Computed values

At the r2SCAN meta-GGA level, InMgNiRh (Pmmm, orthorhombic) (remark: doubtful: the cell and its end members may not have kept one structure) shows a mixing enthalpy with respect to P4/mmm RhNiMg$_{2}$ and P4/mmm RhNiIn$_{2}$ of -84.84 meV per atom.